Simulation summary

Within r2SCAN meta-GGA, PdPtB (space group No. 10) is found to have a V/N of 12.9 Å3/atom.
MnFeGe (space group No. 59) (+2.4% isotropic strain within the (001) plane) was studied in DFT (PBEsol), where its V/N equals 13.0 Å3/atom.